Formula	Symmetry	System	Functional	Remark	Result
HfCp2Cl2 adsorbed on bare θ-TaN(0001), ending in Ta	-	coverage 1.12 per nm², intact	r2SCAN+rVV10	partly dissociated, with a bond stretched by over 18%; the surface is metastable, as it has a lower form; at best metastable, as a reacted form is lower in r2SCAN+rVV10	total Bader charge summed over the adsorbate atoms, net of nuclear charge -1.70 e; ΔWF on adsorption -1.37 eV
Lu-doped wurtzite AlN with Lu on 33.3% of cation sites	-	(0001) film at -2% biaxial strain, one quasi-random Al32Lu16N48 cell, single domain	GGA-PBEsol	the same calculation in r2SCAN+rVV10 missed its lab check	d33,eff of a clamped film along the film normal 6.56 pm/V
gas-phase DEA channel InCl(NH₃) + e⁻ → In(NH₃)⁻ (as loosely bound fragments) + Cl	-	-	r2SCAN-D4//ωB97X-D3(BJ)	not checked against measurements	thermochemical threshold Eth(0 K) 4.28 eV
hcp Ru(0001) / 7 atomic planes of hcp Ti(0001) / hcp Ru(0001) junction	-	listed from the bottom up, matched at 16:13:16 surface cells, strained by up to 1.5%, each crystal's close-packed rows turned from the last one's by 14° then 14°	RPBE	the same calculation in r2SCAN missed its lab check; an idealized interface	work of adhesion Wad at the Ti/upper Ru interface 4.35 J/m²
amorphous In-Zn oxide (In:Zn = 1:2)	-	O atom (bonded to 1 In and 4 Zn; to 1 In and 3 Zn without the defect; 3.25 Å from the defect) at interstitial H (charge -1; as a hydroxyl; nearest metals Zn at 2.3 Å, Zn at 2.6 Å, Zn at 2.6 Å, Zn at 2.6 Å and Zn at 2.7 Å)	HSE06 on r2SCAN geometries	such values missed their lab check; a learned potential made the glass; it may ionize in a larger cell; metals trap two of the electrons, and in HSE06 such forms are almost never as stable as charge +1; the sign means little, as η is near 1	nuclear quadrupole coupling constant C_Q of ¹⁷O 2.32 MHz
underdense amorphous InGaZnO₄ of density 4.75 g/cm³	-	Zn atom (bonded to 3 O; to 4 O without the defect; 2.55 Å from the defect) at an O vacancy holding two H (charge +2; as one H on metal and a hydroxyl; the missing O was bonded to 2 In and 1 Zn; nearest metals In at 2.0 Å, Zn at 2.5 Å, Zn at 2.8 Å, Zn at 3.7 Å and Ga at 4.0 Å)	LAK on r2SCAN geometries	such values missed their lab check; a learned potential made the glass; includes a lasting rearrangement of the glass	⁶⁷Zn NQCC (C_Q) 57.6 MHz
otherwise adsorbate-free Si(001) 2×1 surface with one P atom in the subsurface directly under the adsorption site	-	reaction H* + H* → H2(g) (recombinative desorption) at the two atoms of one dimer (Si-H and Si-H), 2.36 nm² cell	transition-state theory on r2SCAN+rVV10	this method missed its lab check on barriers	common logarithm of the reaction rate constant over the barrier (s⁻¹) at T = 400 °C -5.8; common logarithm of the reaction rate constant over the barrier (s⁻¹) at T = 600 °C -1.3; common logarithm of the reaction rate constant over the barrier (s⁻¹) at T = 800 °C 1.4; common logarithm of the reaction rate constant over the barrier (s⁻¹) at T = 1000 °C 3.4
4H-silicon carbide	P6₃mc	B-Cl pair (B_C–Cl_C), 4H polytype, charge 0, C1 symmetry	PBEsol at r2SCAN's lattice	-	interatomic distance d_B–Si from the defect B, averaged over 3 adjacent Si atoms 1.892 Å
boron nitride	F-43m	C-for-B substitution, charge 0, spin 1/2, about C3v symmetry, nucleus: B with 4 N at 1.49 to 1.58 Å, 2.82 Å from the atom with the most spin, mean of 3 alike	r2SCAN on HSE06 geometries	this charge is never the stable one	CQ(¹¹B) -0.84 MHz; spin-up minus spin-down electron count in the atom's Voronoi cell 0.003 electrons
H_i in a-In-Zn-O (In:Zn = 2:1)	-	charge -1, with H bonded to Zn at 1.59 Å, Zn at 2.25 Å, and 2.67 Å from the nearest O	r²SCAN	a learned potential made the glass; this method's wavenumbers just missed their lab check	frequency of the highest harmonic H mode 1632 1/cm; Bader net charge on hydrogen -0.43 e
amorphous SiO2 with 4.1 OH per nm²	-	reaction O-H* + MoCp2H2 → O-MoH(C5H5)2* + H2 (MoCp2H2 = bis(cyclopentadienyl)dihydridomolybdenum) at a full inhibitor layer of bis(dimethylamino)dimethylsilane (bound by SiMe2(NMe2)2 + H* → SiC4H12N* + C2H7N; 2.1 per nm²), 1.45 nm² cell	optB88-vdW//r2SCAN+rVV10	not checked against measurements; a spectator ligand has slipped on or left its metal; an unconfirmed saddle; one patch of a glass that a learned potential made; the slab has a lower form	ΔETS (vs. separated reactants) 1.88 eV; activation energy from the adsorbed state 2.97 eV; transition-state destabilization by the inhibitor (positive if raised), inhibited minus uninhibited surface at their respective best sites 2.06 eV
O vacancy near the amorphous SiO₂/amorphous InGaZnO₄ interface (model 2)	-	1.8 Å into the amorphous SiO2 from interface 1, total charge 0, reaction: Si-Si + H2O → Si-OH + H-Si	HSE	one path at one site in one model; the bonds that change differ from those named; may include a change elsewhere in the stack; more than one step, with one saddle converged; not checked against measurements	apparent activation energy relative to the separated neutral site and gas-phase H₂O 0.22 eV
the gas-phase insertion VOCl3 + SiH2 → VO(SiH2Cl)Cl2	-	-	PBE0-D3(BJ)//ωB97X-D3(BJ)	the same calculation in ωB97M-V missed its lab check on transition metals' reaction enthalpies; a species has a lower, rearranged form	H(products) − H(reactants) at 298 K -228.2 kJ mol⁻¹
AlCl₂F adsorbate on the Al/Rh-terminated RhAl(110) facet	-	-	optB88-vdW//rev-vdW-DF2	the same calculation in rev-vdW-DF2 missed its lab check on binding energies; some starts fell apart, so it may be short-lived	harmonic-oscillator adsorption free energy at 10 Pa, 200 °C -0.76 eV; harmonic-oscillator adsorption free energy at 10 Pa, 300 °C -0.49 eV; harmonic-oscillator adsorption free energy at 10 Pa, 400 °C -0.24 eV
gas-phase electron-impact dissociative ionization e + RuOCl₂ → RuOCl⁺ + Cl + 2e	-	-	B2GP-PLYP-D3(BJ)//ωB97X-D3(BJ)	not checked against measurements; a ground state's spin is unsure	thermochemical threshold Eth(0 K) 12.55 eV
reaction Ti(CH3CH(CH3)O)3(NH)* → Ti(CH3CH(CH3)O)3N* + H* on N/Ti-terminated TiN(100)	-	-	optB88-vdW//rev-vdW-DF2	this method puts whole depositions too far uphill	energy change of the surface reaction, each species adsorbed on its own 0.90 eV